- Ga5BN6 (P-62m): PET-OMat-S (machine-learned potential) (remark: doubtful: it includes the strain energy of another functional's geometry) ΔH_mix relative to BN (P-6m2) and GaN (P-6m2) 118.7 meV atom⁻¹
- Zr3CuAl3Si2 (P31m, trigonal), Zn_Al, sublattice concentration 1/9: HSEsol DOS near E_F (about ±0.4 eV) 0.303 states/eV per atom
- Ga2Al2NP3 (P1), neutral Al vacancy (next to 2 N), 32-atom cell, from the pure elements: HSE06 (remark: doubtful: it includes the strain energy of another functional's geometry) formation energy 5.11 eV
- NaNCO (R3m, rhombohedral), P_N, sublattice concentration 1/8: WC calculated largest gap near E_F 3.418 eV, calculated HOMO-LUMO energy gap ΔE_HL 3.418 eV
- SnGeSe2, Vac_Sn^0 (site 2 of 2) in a sheet, 32-atom host supercell, chemical potentials taken from the elemental phases: MACE-MPA-0 (machine-learned potential) formation energy 0.83 eV
- Hf3Rh2CuGaAl2 (Cm, monoclinic): vdW-DF-cx DOS near E_F (about ±0.4 eV) 0.376 states/eV per atom
- Zn6Se4TeS (C222, orthorhombic): OFR2 hole effective mass m_h* harmonically averaged over directions 0.304 m0
- Ni8ZnHg5Ge2 (Amm2, orthorhombic): r2SCAN DOS near E_F (about ±0.4 eV) 0.605 states/eV per atom
- Ca2Ir4ZnGa3 (P-4m2, tetragonal): rSCAN DOS near E_F (about ±0.4 eV) 0.358 states/eV per atom
- YHBrI (P-3m1, trigonal), nanosheet, thickness of 2 layers: rVV10 E_vac − E_VBM 6.31 eV
- Ge4Si11C (Cm, monoclinic), Vac_Si^0 (site 2 of 11), 32-site supercell: r2SCAN DOS near E_F (about ±0.4 eV) 0.137 states/eV per atom
- SrSc2O4 (Fd-3m), neutral Sr vacancy, 56-atom cell: PBEsol avg. 1NN radial relaxation around the defect (+ outward, − inward) 0.025 Å, displacement d_max of the most displaced host atom 0.071 Å
- InCuGa2O4 (P-1), S substituting for O (site 2 of 4), 1 in 16: r2SCAN+rVV10 DOS near E_F (about ±0.4 eV) 0.079 states/eV per atom
- NbSe2 (P63/mmc), Bi substituting for Se (site 2 of 2), 1 in 32: rVV10 (remark: doubtful) energy of substitution 1.93 eV
- Fe2CoSn (F-43m, cubic), In_Sn, sublattice concentration 1/8: r2SCAN+rVV10 DOS near E_F (about ±0.4 eV) 0.713 states/eV per atom, spin polarisation near the Fermi level -52.08 %, total spin magnetic moment of the cell 51.32 μ_B, maximum atom-resolved spin moment 2.949 μ_B
- Sr2Cu3Al6 (P31m, trigonal), Vac_Cu^0, 33-site supercell: r2SCAN DOS near E_F (about ±0.4 eV) 0.410 states/eV per atom